DFT results

An O atom (bonded to 2 Ga at 1.88 to 1.89 Å and 1 Zn at 1.94 Å; 3.2 Å from the defect's centre; 1.1 Å into the amorphous InGaZnO4 from the interface) at an O vacancy with added S (charge 0; 0.3 Å into the amorphous Al2O3 from the interface) in a stack of amorphous Al2O3 on amorphous InGaZnO4 was studied in HSE06 ΔSCF (remark: atoms' shifts narrowly missed their lab check; one small model of the interface; includes a wider rearrangement of the stack), where its ΔEB(O 1s) relative to the same atom in the defect-free system equals -0.26 eV.
An O atom (neighbours Ga at 1.87 Å (which has 4 O), Zn at 1.96 Å (4 O), Zn at 2.02 Å (3 O), Zn at 2.26 Å (4 O); 2.62 Å from the defect) at an O vacancy (charge 0; the missing O was bonded to 1 Ga and 2 Zn; nearest metals Ga at 1.5 Å, Zn at 1.5 Å, Zn at 1.8 Å, Ga at 3.1 Å and Zn at 3.2 Å) in amorphous Ga-Zn oxide (Ga:Zn = 1:5) was studied in HSE06 ΔSCF on r2SCAN geometries (remark: not checked against measurements; a learned potential made the glass), where its XPS chemical shift ΔEb of the O 1s level relative to its mean in the defect-free film equals 0.12 eV.
Within PBEsol ΔSCF on HSE06 geometries, an O atom (bonded to 2 Al at 1.77 Å and 1 Ga at 2.01 Å; 2.3 Å from the defect's centre; 0.9 Å into the amorphous Al2O3 from the interface at the Ga face (0001) of Al0.25Ga0.75N) at interstitial H (charge -1; 0.3 Å into the amorphous Al2O3 from the interface at the Ga face (0001) of Al0.25Ga0.75N) in a stack of Al2O3 on (0001)-oriented Al0.25Ga0.75N (remark: atoms' shifts narrowly missed their lab check; one small model of the interface; the glass has partly ordered) is found to have a ΔEB(O 1s) relative to the same atom in the defect-free system of -1.02 eV, an initial-state component of the O 1s CLS vs. the same atom in the defect-free cell of -1.11 eV and a final-state contribution to the O 1s core-level shift relative to the same atom without the defect of 0.09 eV.
Within r2SCAN ΔSCF on HSE06 geometries, an O atom (bonded to 2 Al at 1.85 to 1.94 Å, 1 Hf at 2.32 Å and 1 Zr at 2.34 Å; 2.4 Å from the defect's centre; 0.3 Å into the amorphous Al2O3 from the interface) at an O vacancy (charge -1; spin moment 1 μB; at the interface) in a stack of orthorhombic Hf0.5Zr0.5O2(100)/amorphous Al2O3 stack (remark: atoms' shifts narrowly missed their lab check; one small model of the interface; the alloy is an ordered stand-in; the mean of any spin-split line) is found to have a ΔEB(O 1s) relative to the same atom in the defect-free system of -0.22 eV.